First-principles data

| Formula | Symmetry | Functional | Result |
|---|---|---|---|
| YCuAgSi2 | I-4m2 | r2SCAN | zz component of the Y electric-field-gradient tensor in its principal axis system 1.92 ×10²¹ V/m²; EFG asymmetry (Y) 0.00; zz component of the Cu electric-field-gradient tensor in its principal axis system -1.25 ×10²¹ V/m²; EFG asymmetry (Cu) 0.00; absolute value of the nuclear quadrupole coupling constant of copper 6.66 MHz; highest ν_NQR(Cu) 3.33 MHz |
| Ca2Cu4As3P | P-4m2, No. 115 | r2SCAN | calculated bandgap 0.00 eV |
| Rh2Ga | Pnma | r2SCAN | 4d orbital population per Rh atom (occupied states) 8.3; mean energy of the filled rhodium 4d states measured from the Fermi level -2.55 eV; 4s orbital population per Ga atom (occupied states) 1.1; mean energy of the filled gallium 4s states measured from the Fermi level -7.33 eV; 4p orbital population per Ga atom (occupied states) 2.1; mean energy of the filled gallium 4p states measured from the Fermi level -3.89 eV |
| neptunium iridium aluminum silicide (NpIrAl4Si2) | P4/mmm, No. 123 | r2SCAN | 3p orbital population per Al atom (occupied states) 2.0; mean energy of the filled aluminum 3p states measured from the Fermi level -4.31 eV; 3p orbital population per Si atom (occupied states) 2.9; mean energy of the filled silicon 3p states measured from the Fermi level -4.03 eV |
| AgAsS2 | C2/c, No. 15 | r2SCAN | effective electron mass at 7° to the a direction 0.23 m₀; electron m* (∥ b) 0.33 m₀; electron effective mass in a direction tilted 7 degrees from the perpendicular to the ab plane 1.1 m₀ |
| Cr-Mn-Pd compound CrMnPd6 | P4/mmm, No. 123 | r2SCAN | shear modulus 59.5 GPa; Young modulus 159 GPa; Poisson's ratio (μ) 0.34; crystallographic density Dx 10.4 g/cc; bulk modulus (K) 164 GPa; universal anisotropy index A^U 1.2 |
| C18H8Cl2F3N5O2 | P-1, No. 2 | r²SCAN+rVV10 | 2p orbital population per N atom (occupied states) 3.0; centroid of the occupied N 2p PDOS (E_VBM = 0) -4.50 eV; 3p orbital population per Cl atom (occupied states) 5.0; centroid of the occupied Cl 3p PDOS (E_VBM = 0) -3.11 eV; 2p orbital population per F atom (occupied states) 5.2; centroid of the occupied F 2p PDOS (E_VBM = 0) -5.97 eV |
| V-Mn-Ir compound VMnIr6 | P-6m2, No. 187 | r2SCAN | magnetic moment per atom 0.00 μ_B/atom |